Computed values

ordered Ga0.5Al0.5Bi (space group P3m1), under uniaxial strain of -3% in the [0001] direction
functional: PBEsol
cell volume per atom: 31 Å3/atom

SnHfSi2O8 (space group Cmmm)
functional: PBE
cell volume per atom: 10 Å3/atom

ZrNb2Si3O12 (space group P1)
functional: SevenNet-l3i5+D3(BJ) (machine-learned potential)
cell volume per atom: 16 Å3/atom

SnZnSe2 (space group P4mm)
functional: vdW-DF-cx
cell volume per atom: 25 Å3/atom